DFT results

Compound & Space group & Functional & Remark & net magnetization [μB/atom] \\
\hline
Ca5Ni2As & I4/mcm & r²SCAN & - & 0.0 \\
Sc3SiS2 & Immm & PBEsol & - & 0.0 \\
BaIn3Sn2 & #164 & r2SCAN+rVV10 & - & 0.0 \\
NdCF & #12 & rev-vdW-DF2 & 4f moments left out & 0.0 \\
Bi2Ge3O9 & P63/m & HSEsol & - & 0.0 \\
CaV3O8 & #11 & r2SCAN+U & the magnetic order is undecided & 0.1 \\
Au6Hg5 & #193 & r²SCAN & - & 0.0 \\
BaCu4O4 & P4/nbm & r²SCAN & the magnetic order is undecided & 0.2 \\
Y2Pt3Ge5 & Cmc21 & r²SCAN & - & 0.0 \\
Ba4Zn3Ga & #25 & r²SCAN & - & 0.0 \\
Hf4C2N & #12 & r²SCAN & - & 0.0 \\
rock-salt TiC & #225 & r²SCAN & - & 0.0 \\
Ca2ScO3 & #164 & vdW-DF-cx & - & 0.0 \\
Ca3SnTe4 & #123 & r2SCAN+rVV10 & - & 0.0 \\
Hf3Ni4Sb4 & I-42m & r²SCAN & - & 0.0 \\
Tl3P11 & #8 & r²SCAN & - & 0.0 \\